When Si3Ge (P-4m2) with Ga on 6.25% of the Ge sites (7.5×10²⁰ cm⁻³) (ordered alloy, periodic array of neutral dopants, at the undoped r2SCAN lattice, no spin-orbit coupling) is calculated with LAK on r²SCAN geometries (remark: not checked against measurements), the Fermi level position below the valence band maximum of the undoped host at the same hole concentration with a jellium background is 0.278 eV.
We ran PBE0-D3(BJ)//ωB97X-D3(BJ) on the gas-phase oxidative addition Rh(MeCp) + HI → RhH(MeCp)I (remark: the same calculation in ωB97M-V missed its lab check on activation energies) and found that its TS enthalpy relative to isolated reactants (triplet surface, T = 298 K) is -74.1 kJ mol⁻¹.
When an O atom (bonded to 1 Ga and 2 Zn; 3.83 Å from the defect) at an O vacancy holding one H (charge +1; as H on metal; the missing O was bonded to 2 In, 1 Ga and 1 Zn; nearest metals Ga at 1.8 Å, Zn at 2.0 Å, In at 2.5 Å, In at 3.1 Å and In at 3.7 Å) in low-density non-crystalline InGaZnO4 (mass density 5.24 g/cm³) is calculated with HSE06 on r²SCAN geometries (remark: such values missed their lab check; a learned potential made the glass), the electric quadrupole coupling constant C_Q of the O-17 nucleus is 5.05 MHz.
We ran r²SCAN+rVV10 on the reaction O-[C6H15Si]* + Hf(NMe2)4 → O-Hf(NMe2)3* + [C6H15Si]NMe2 (Hf(NMe2)4 = tetrakis(dimethylamido)hafnium) at a full inhibitor layer of butyl(dimethylamino)dimethylsilane (bound by SiMe2(nBu)(NMe2) + H* → SiC6H15* + C2H7N; 2.1 per nm²) on amorphous SiO2 with 4.1 OH per nm² (1.45 nm² cell) (remark: not checked against measurements; one patch of a glass that a learned potential made; the separated products may be too high; the slab has a lower form) and found that its net reaction energy with reactants and products at infinite separation is 0.36 eV.
When an O atom (bonded to 2 Hf at 1.99 to 2.11 Å and 1 Ti at 2.11 Å; 2.1 Å into the amorphous HfO2 from the electrode's outer plane) in a stack of amorphous HfO2 between TiN(001) electrodes is calculated with DFT-r2SCAN (remark: one small model of the interface; the stack has a lower, rebuilt form), the q_Bader(O) in the ground state is -1.34 e and the electron gain on the core-hole atom in bands within about 1 eV of the Fermi level is 0.00.
When vacancy-compensated Ba-doped Pca2₁ ZrO2, Ba on 3.12% of cation sites and vacancies on 1.56% of O sites ((001) film, equibiaxial strain +3%, one SQS realization, cell contents Zr31BaO63) is calculated with DFT (LDA) (remark: not checked against measurements), the average clamped static dielectric constant is 28.9, the clamped out-of-plane dielectric constant of the film (static) is 29.9, the ε_∞ (mean) is 5.45, the κ along the long axis a (static, fixed strain) is 24.0, the static dielectric tensor component ε_22 at constant strain is 32.7 and the static relative permittivity ε_r along the polar c-axis at constant strain is 29.9.
We ran scalar-relativistic r²SCAN on a pair of neutral Zn and Os atoms in vacuum (lowest-energy spin-unrestricted solution found) and found that its expectation value of the S² operator with the atoms 0.35 Å apart is 0.00, its expectation value of the S² operator with the atoms 0.4 Å apart is 0.00, its expectation value of the S² operator with the atoms 0.45 Å apart is 0.00, its expectation value of the S² operator with the atoms 0.5 Å apart is 0.00, its expectation value of the S² operator with the atoms 0.6 Å apart is 0.00 and its expectation value of the S² operator with the atoms 0.7 Å apart is 0.00.
When an O atom (bonded to 3 Hf at 2.06 to 2.15 Å; 4.6 Å into the monoclinic HfO2(010) from the electrode's outer plane) in a stack of W(110)/m-HfO2(010)/W(110) (+5.6 O/nm²) is calculated with DFT-r2SCAN (remark: one small model of the interface), the q_Bader(O) in the ground state is -1.35 e and the electron gain on the core-hole atom in bands within about 1 eV of the Fermi level is 0.00.
We ran rev-vdW-DF2 on SiH3SiH(a) → SiH3(a) + SiH(a) at the Si-terminated NiSi2(111) surface and found that its Si···Si distance in the TS, breaking bond is 2.67 Å, its rigid-slab imaginary frequency at the first-order saddle point, given as a positive number is 124 cm-1, its net Bader charge on the adsorbate in the activated complex is 0.12 e and its ZPVE correction to the forward barrier height is -0.04 eV.
When an In atom (bonded to 6 O; 3.93 Å from the defect) at interstitial H (charge -1; as a hydroxyl; nearest metals Zn at 2.4 Å, Zn at 2.6 Å, Zn at 2.7 Å, Zn at 2.7 Å and Zn at 2.9 Å) in amorphous In-Zn-O with In:Zn = 1:1 is calculated with LAK on r²SCAN geometries (remark: such values missed their lab check, which had only other elements; a learned potential made the glass; it may ionize in a larger cell; metals trap two of the electrons, and in HSE06 such forms are almost never as stable as charge +1; includes a lasting rearrangement of the glass), the C_Q(¹¹⁵In) is 216 MHz.
When the surface reaction SiBr* + H* → HBr* + Si* on the Mo(110) surface is calculated with r²SCAN+rVV10//rev-vdW-DF2 (remark: not checked against measurements), the ΔE_r (each adsorbed species calculated separately) is 1.69 eV.
When substitutional Zr on the Cu site at the (111) intrinsic stacking fault in copper (Cu) in #225 is calculated with PBEsol on r²SCAN geometries (remark: not checked against measurements), the segregation energy at the site closest to the fault plane (negative = bound) is -0.034 eV.
We ran DFT-r2SCAN on K interstitial in a-MgSiO3 (q = +1, mean over supercells) (remark: a learned potential made the glass) and found that its q_Bader(K) at the migration saddle is 0.84 e, its total magnetisation at the diffusion saddle point is 0 μB, its K nearest-neighbor distance at the top of the migration barrier is 2.43 Å and its host strain energy at the saddle point of the hop is 2.05 eV.
When tetragonal (P42/nmc) ZrO2 with N on 3.12% of the anion sites and F on 3.12% of the anion sites (stress-free, Zr32O60N2F2 cell) is calculated with r²SCAN+rVV10 (remark: not checked against measurements), the pseudocubic lattice parameter, shortest axis is 5.093 Å, the intermediate pseudo-cubic cell parameter is 5.093 Å and the length of the longest pseudocubic cell edge is 5.208 Å.
When the reaction [C4H10O3P]H* + HfCl4 → [C4H10O3P]HfCl3* + HCl at a full inhibitor layer of butylphosphonic acid (bound by BuPO3H2 + OH* → PC4H10O3* + H2O; 3.3 per nm²) on a-HfO2 slab with 6.7 surface OH per nm² (1.19 nm² supercell) is calculated with ωB97M-V//r²SCAN+rVV10 (remark: not checked against measurements; an unconfirmed saddle; one patch of a glass that a learned potential made), the energy of the transition state with respect to the separated reactants is -0.94 eV and the transition-state energy relative to the adsorbed state is 0.63 eV.
We ran DFT-r2SCAN on the F–vacancy complex (F_N–V_Ga) in wurtzite gallium(III) nitride in #186 (M_tot = 1 μ_B at q = 0, M_tot = 0 μ_B at q = -1) (remark: such barriers missed their lab check, and real ones can be far lower) and found that its classical barrier to electron trapping by the defect in charge state 0, from configuration-coordinate curves is 0.25 eV, its Marcus barrier for electron capture in charge state 0 is 0.47 eV and its non-radiative hole-capture barrier by Marcus theory, starting from charge state -1 is 0.25 eV.
When SiH2I2 adsorbed on bare TiN(100) (1.16 nm² cell, gas at 10 Pa) is calculated with transition-state theory on rev-vdW-DF2//r²SCAN+rVV10 (remark: not checked against measurements), the log10(equilibrium coverage) of the molecularly adsorbed species at 250 °C, as a fraction of sites and with reactions neglected is 0.0.
When the reaction Al(EtCp)(CH3)2* → Al(EtCp)(CH3)* + CH3* on Al/Ni-terminated NiAl(110) is calculated with RPBE//rev-vdW-DF2 (remark: the top lies below the separated reactants or products), the transition-state energy referenced to the vapor-phase reactant is 0.59 eV.
When In on C's site in 4H-SiC in P63mc (4H polytype, hexagonal (h) C site, charge -1) is calculated with DFT-r2SCAN, the on-site IFC of In (softest axis) is 24.3 eV/Å², the In self-force constant in the principal direction of intermediate stiffness is 26.1 eV/Å² and the maximum principal value of the onsite force-constant tensor Φ_ii of the indium atom is 26.1 eV/Å².
We ran HSE06+rVV10 on r²SCAN+rVV10 geometries on an isolated Na atom on suspended defect-free graphene, strained 6% biaxially in tension (remark: not checked against measurements) and found that its through-plane migration barrier across the sheet from the landing site is 11.03 eV.
When gaseous MoMe3 (name: trimethylmolybdenum) is calculated with ωB97M-V//ωB97X-D3(BJ), the multiplicity of the most stable spin state is 4.
When the transition state of the gas-phase ligand exchange Rh(C2H4)2Cp + Al(CH3)3 → Rh(C2H4)2(CH3) + Al(CH3)2Cp (singlet pathway, elementary step 2 of 2) is calculated with ωB97X-D3(BJ), the Rh-C internuclear distance for the bond broken in going from reactants to products is 2.29 Å, the MBO of the Rh–C bond that breaks in the reaction is 0.87, the Al-C internuclear distance for the bond broken in going from reactants to products is 2.51 Å, the MBO of the Al–C bond that breaks in the reaction is 0.17, the separation of the rhodium and carbon atoms between which the reaction forms a bond is 2.07 Å and the MBO(Rh–C) for the bond formed during the reaction is 0.94.
We ran RPBE//r²SCAN+rVV10 on the reaction O-MoF5* + H2O → O-MoF4(OH)* + HF (co-reactant's ligand exchange; following O-H* + MoF6 → O-MoF5* + HF; the grafted Mo is bonded to one O of the surface) on hydroxylated α-Al2O3(0001) surface (15.3 bridging OH nm⁻²) (1.37 nm² surface cell) (remark: r2SCAN+rVV10 missed its lab check on barriers; the saddle may be that of another motion) and found that its forward reaction barrier from the adsorbed state is 1.21 eV, its E_TS − E(separated reactants) is 0.92 eV and its reverse barrier height with respect to the products in their adsorbed state is 0.97 eV.
We ran RPBE//r²SCAN+rVV10 on the ligand transfer F* + HCl → Cl* + HF, which hands Cl to a top Ga atom (originally bonded to 3 F and 2 O) on fluorinated β-Ga2O3 (010) surface with an F coverage of 11.6 nm⁻² (1.37 nm² surface cell) (remark: r2SCAN+rVV10 missed its lab check on barriers; a higher saddle may lie on the way; the saddle covers only a later part of the step; the saddle covers only part of the step; the saddle may be that of another motion; the surface is metastable, as it has a lower form) and found that its energy barrier of the back reaction from the adsorbed products is 0.69 eV.